DFT results

rev-vdW-DF2 predicts that the band of the O-H stretch of weakly hydrogen-bonded OH bonded to Si (the lower in wavenumber of 2 such; 2 modes per cell) at the reacting site before the step Mo(CO)6 → Mo(CO)5* + CO on (101)-oriented alpha-cristobalite SiO2 with 4.9 Q3 Si-OH surface sites per nm² (1.6 nm² cell) has a mean bond length ⟨r⟩ of the stretching bonds of 0.981 Å.